Simulation summary

r²SCAN on r²SCAN+rVV10 geometries run on amorphous HfO2 with 6.7 OH per nm², intact adsorbed butanal, coverage 0.84 per nm² (remark: one small patch, and a learned potential made the glass; a bond of the surface opens) finished: adsorbate-induced vacuum level shift relative to the adsorbate-free surface = -0.05 eV
r²SCAN on r²SCAN+rVV10 geometries run on dried amorphous SiO2 surface with strained, exposed Si and a free OH density of 1.4 nm⁻², intact adsorbed RuO4, adsorbed at an areal density of 0.69/nm² (remark: one small patch, and a learned potential made the glass; the surface is metastable, as it has a lower form) finished: adsorbate-induced vacuum level shift relative to the adsorbate-free surface = -0.39 eV
r²SCAN on r²SCAN+rVV10 geometries run on dimerized Si(100) (2×1) with a monolayer of H, one on each dimer atom, reacted CO (inserted into a surface Si-Si bond), adsorbed at an areal density of 0.85/nm² (remark: other products may be lower) finished: adsorbate-induced vacuum level shift relative to the adsorbate-free surface = 0.45 eV
r²SCAN on r²SCAN+rVV10 geometries run on a-Si3N4 with 4.3 NH2 sites and 4.3 NH sites per nm² of surface, intact adsorbed Hf(NMe2)4, adsorbed at an areal density of 0.86/nm² (remark: one small patch, and a learned potential made the glass; the surface is metastable, as it has a lower form; a bond of the surface opens) finished: adsorbate-induced vacuum level shift relative to the adsorbate-free surface = -0.14 eV
r²SCAN on r²SCAN+rVV10 geometries run on ZrO2(-111) (monoclinic, clean surface), intact adsorbed SiMe3Cl, adsorbed at an areal density of 0.75/nm² (remark: at best metastable, as a reacted form is lower) finished: adsorbate-induced vacuum level shift relative to the adsorbate-free surface = -0.79 eV
r²SCAN on r²SCAN+rVV10 geometries run on bare (0001) surface of α-Al2O3, intact adsorbed CO, adsorbed at an areal density of 0.73/nm² finished: adsorbate-induced vacuum level shift relative to the adsorbate-free surface = -0.36 eV
r²SCAN on r²SCAN+rVV10 geometries run on Si0.5Ge0.5(100)-2×1 with 1 ML of H (one on every dimer atom), reacted SiCl2 (inserted into a surface Ge-Si bond), adsorbed at an areal density of 0.82/nm² (remark: one random arrangement of the alloy; other products may be lower) finished: adsorbate-induced vacuum level shift relative to the adsorbate-free surface = 0.30 eV
r²SCAN on r²SCAN+rVV10 geometries run on a-InGaZnO4 (6.9 OH/nm²), intact adsorbed H2O, adsorbed at an areal density of 0.86/nm² (remark: one small patch, and a learned potential made the glass; the surface is metastable, as it has a lower form) finished: adsorbate-induced vacuum level shift relative to the adsorbate-free surface = -0.15 eV